Computed values

[ωB97M-V/SMD//B3LYP-D4] intermediate in the aqueous oxidation of the Si-H bond of Si-H on the dimer of a nine-atom cage cut from Si(100) and capped with H (a cluster model of silicon) by H2O2 with NH3, 3 further explicit waters, etchant at 1 mol/L, its parts already together, multistep oxidation; at this point: adduct: Si–H(leaving group) Wiberg bond index = 0.89, net atomic charge of the silicon centre from intrinsic atomic orbitals = 0.36 e, IAO charge on the leaving H = -0.14 e, Wiberg bond order of the new Si–O bond = 0.33
[r²SCAN] non-crystalline Ga-Zn oxide of metal composition Ga:Zn = 2:1, O atom (bonded to 1 Ga and 2 Zn; 2.90 Å from the defect) at interstitial H (charge -1; as a hydroxyl; nearest metals Ga at 2.5 Å, Zn at 2.5 Å, Zn at 2.5 Å, Zn at 2.6 Å and Ga at 2.7 Å) (remark: such values missed their lab check; a learned potential made the glass; metals trap two of the electrons; includes a lasting rearrangement of the glass): ¹⁷O quadrupolar coupling constant C_Q = 4.08 MHz, electric-field-gradient (EFG) asymmetry η = 0.15
[r²SCAN molecular dynamics] bare (100) face of Si with tilted dimers in p(2×2) periodicity, one impact of a neutral 25 eV C atom, incident perpendicular to a 0 K slab, targeted 0.1 Å from the uppermost Si atom, undeflected path passing 0.10 Å from a top Si atom and 1.82 Å from one 1.4 Å below the top, depths positive below and negative above the uppermost host atom (remark: one trajectory, not a mean): lattice kinetic energy of the slab at time 0.4 fs = 0.00 eV, lattice kinetic energy of the slab at time 3.6 fs = 0.00 eV, lattice kinetic energy of the slab at time 6.6 fs = 0.01 eV, lattice kinetic energy of the slab at time 9.6 fs = 0.01 eV, lattice kinetic energy of the slab at time 13.2 fs = 4.37 eV, lattice kinetic energy of the slab at time 15.1 fs = 16.72 eV
[r²SCAN+rVV10] fluorinated rutile SnO₂(110) (9.3 F/nm²), reaction Sn* + F* + SiBr4(g) → SnBr* + SiFBr3(g) at a top Sn atom (originally bonded to 5 O and 1 F), surface area of 1.29 nm² per cell (remark: not checked against measurements; sensitive to the slab's thickness): energy change on ligand uptake = -0.92 eV
[DD-r²SCAN] wurtzite aluminium nitride in P6₃mc, Ta_Al center, total spin moment of 2 μB in the 0 charge state and 3 μB in the -1 charge state (remark: the carrier changes its orbital on the way; such barriers missed their lab check, and real ones can be far lower): Marcus electron-capture barrier, q = 0 = 0.00 eV
[harmonic transition-state theory on r²SCAN+rVV10//rev-vdW-DF2] HCHO(ads) → CH₂(ads) + O(ads) on Mo(110) at an I precoverage of 6.2 nm⁻², in-plane cell area 1.12 nm² (remark: the same calculation in rev-vdW-DF2 missed its lab check on clean surfaces' barriers): log10(k_1/s⁻¹), forward step, T = 200 °C = 10.2, log10(k_1/s⁻¹), forward step, T = 300 °C = 10.8, log10(k_1/s⁻¹), forward step, T = 400 °C = 11.2, common logarithm of the rate constant of the back reaction in s⁻¹ per site, at 300 °C and unit coverages = -6.5
[r²SCAN ΔSCF on r²SCAN+rVV10 geometries] hydroxylated wurtzite ZnO(0001), with 5.6 bridging OH per nm², surface O atom (bonded to 2 H and Zn; donating an H bond to O; 0.6 Å above the adsorbate-free surface's top heavy atom) beside intact adsorbed BCl3, coverage 0.92 per nm² (remark: its lab check passed, but had no case like this; the slab has an unscreened polarization field; at best metastable, as a reacted form is lower; a bond of the surface opens): final-state term of ΔE_B(O 1s) relative to the substrate peak = 1.89 eV
[LAK with a full core hole on r²SCAN geometries] non-crystalline Ga-Zn oxide of metal composition Ga:Zn = 1:1, O atom (of a hydroxyl; neighbours Ga at 1.90 Å (which has 5 O), Zn at 2.02 Å (4 O); H at 0.973 Å; 0.97 Å from the defect) at interstitial H (charge +1; as a hydroxyl; nearest metals Ga at 2.4 Å, Ga at 2.4 Å, Zn at 2.5 Å, Zn at 2.6 Å and Zn at 2.9 Å), broadened by 1 eV, energy scale aligned to the experimental peak of ZnO (remark: not checked against measurements; a learned potential made the glass): O K-edge absorption cross section at the 1st of 2 peaks = 1.18 Mb, O K-edge XAS intensity at the top of peak 2 of 2 (as a cross section) = 0.94 Mb
[r²SCAN+rVV10//rev-vdW-DF2] the reaction TiF4* → TiF3* + F* on Al-terminated Al3Ti(110) precovered with 17.1 H per nm², 1.4 nm² cell (remark: the same calculation in rev-vdW-DF2 missed its lab check on clean surfaces' barriers; the layer rearranges into a higher form than its reference, and a lower one may exist; the search may have missed a lower arrangement of the layer; it binds differently on the clean surface): transition-state energy relative to that on the clean surface, both referenced to the gas phase = 0.42 eV
[HSE06 on r²SCAN geometries] amorphous 1:3:2 indium-gallium-zinc oxide, O atom (bonded to 2 Ga and 1 Zn; 3.82 Å from the defect) at an O vacancy (charge 0; the missing O was bonded to 1 In, 2 Ga and 1 Zn; nearest metals In at 1.6 Å, Ga at 2.0 Å, Zn at 2.1 Å, Ga at 2.2 Å and Zn at 3.6 Å) (remark: such values missed their lab check; a learned potential made the glass): ¹⁷O quadrupolar coupling constant C_Q = 6.24 MHz
[r²SCAN on HSE06 geometries] sapphire (aluminum(III) oxide), (Mg_Al–N_O) defect complex, charge -1, spin 1/2, about C1 symmetry, nucleus: N with 3 Al at 1.86 to 1.96 Å and 1 Mg at 2.18 Å, part of the defect and with the most spin (remark: in a test radical the isotropic part was over 25% off the all-electron value): ¹⁴N Fermi contact hyperfine constant = 43.7 MHz, ¹⁴N anisotropic hyperfine constant b (A∥ = a + 2b) = 39.0 MHz
[r²SCAN+rVV10] wurtzite AlN(0001) thin film sandwiched between WSi₂(110) electrodes under short-circuit conditions, 8 cation planes thick, tetragonal WSi2 strained to fit the film, abrupt single-domain model, polarized from bottom to top, with one N moved from the film's outermost layer into the electrode at the top interface, one per 75 Å², neutral cell (remark: not checked against measurements; an electrode reconstructed): relaxed vacancy–W nearest-neighbor distance = 2.97 Å, relaxed vacancy–Al nearest-neighbor distance = 1.75 Å, nearest W distance from the moved N, relaxed geometry = 2.01 Å, nearest Si distance from the moved N, relaxed geometry = 1.80 Å
[DD-r²SCAN] germanium-I, (B_Ge–S_Ge) defect complex, total spin moment of 0 μB in the +1 charge state and 1 μB in the 0 charge state (remark: from an extrapolated curve; such barriers missed their lab check, and real ones can be far lower): hole capture barrier E_b (classical, CCD, initial charge state q = 0) = 0.00 eV
[LAK on r²SCAN geometries] amorphous 3:2:1 indium-gallium-zinc oxide, O atom (bonded to 2 In and 2 Ga at 1.94 to 2.29 Å), melt-quench model no. 5, without defects (remark: such values missed their lab check; a learned potential made the glass): ¹⁷O quadrupolar coupling constant C_Q = -2.14 MHz
[rev-vdW-DF2] C2H5 adsorbed on Ir(100) (remark: this method missed its lab check): E_f (vs. CH₄(g), H₂(g)) = 0.62 eV
[r²SCAN on HSE06 geometries] β-Ga2O3 in C2/m, Cd on Ga's site, charge 0, spin 1/2, on the Ga site with 6 O at a mean 2.00 Å, about C1 symmetry, nucleus: Ga with 6 O at 1.94 to 2.03 Å, 2.02 Å from the atom with the most spin: ⁶⁹Ga quadrupolar coupling constant C_Q = 8.76 MHz, Voronoi spin population of the atom = -0.004 electrons